* rhombohedral LaBiFeAlO₆ (space group R3): HSE06 (remark: not the ground state) formation energy from the elements -2.39 eV/atom
* tetragonal Nb₃CoMo₄ (space group P4/mmm): MACE-MPA-0 (machine-learned potential) formation energy from the elements 0.02 eV/atom
* trigonal K₂Mg₂Si₂O₇ (space group P-31m): r2SCAN formation energy from the elements -2.86 eV/atom
* orthorhombic Lu₂Sc₂S₄BrCl₃ (space group Fmm2): optB86b-vdW (remark: doubtful: it includes the strain energy of another functional's geometry) formation energy from the elements -2.23 eV/atom
* YGa6AlN8 (space group P-42m): PBEsol formation energy from the elements -0.74 eV/atom
* Au2Si (space group Cmc21): HSE06 formation energy from the elements 0.05 eV/atom
* TaNb2Si2C5 (space group P3m1): r2SCAN formation energy from the elements -0.09 eV/atom
* rhombohedral Sr₃Be₃SbAs₂H₃ (space group R3): r2SCAN+D3(BJ)-ATM (remark: doubtful: it includes the strain energy of another functional's geometry) formation energy from the elements -0.83 eV/atom
* monoclinic Hf₂TiSe₆ (space group C2/m): rev-vdW-DF2 (remark: doubtful: it includes the strain energy of another functional's geometry) formation energy from the elements -1.33 eV/atom
* cubic ZrPtGe (space group F-43m): r2SCAN formation energy from the elements -1.14 eV/atom
* Ba4TeO3 (space group Pm-3m): LDA (remark: doubtful: it includes the strain energy of another functional's geometry) formation energy from the elements -1.98 eV/atom
* ZnHOF (space group Pmn21): HSE06 (remark: doubtful: it includes the strain energy of another functional's geometry) formation energy from the elements -1.74 eV/atom
* orthorhombic La₄NiIn₃ (space group Pmm2): MACE-MPA-0 (machine-learned potential) formation energy from the elements -0.39 eV/atom
* orthorhombic Sc₂C (space group Pnnm): HSE06 (remark: doubtful: it includes the strain energy of another functional's geometry) formation energy from the elements -0.51 eV/atom
* monoclinic CdHg₄Se₂STe₂ (space group Cm): PBEsol formation energy from the elements -0.22 eV/atom
* trigonal Rh₃PdGa₂ (space group P-3m1): PBEsol formation energy from the elements -0.48 eV/atom
* Cs2K2OAt2 (space group I4/mmm): r2SCAN+rVV10 formation energy from the elements -1.56 eV/atom
* orthorhombic Y₂Ag₃Pt₃P₂ (space group Fmm2): AM05 formation energy from the elements -0.64 eV/atom
* rhombohedral LiZnSH (space group R-3m): PBEsol formation energy from the elements -0.65 eV/atom
* B19 VPt: MACE-MPA-0 (machine-learned potential) formation energy from the elements -0.54 eV/atom
* Mg2PbSiAs4 (space group I-4): LAK formation energy from the elements -0.31 eV/atom
* hexagonal NbWSe₂Te₂ (space group P-6m2): r2SCAN+rVV10 formation energy from the elements -0.49 eV/atom
* rhombohedral La₂PdTe (space group R-3m): PBEsol formation energy from the elements -1.08 eV/atom
* monoclinic YHOSe (space group P2₁/m): r2SCAN+D3(BJ) (remark: doubtful: it includes the strain energy of another functional's geometry) formation energy from the elements -2.22 eV/atom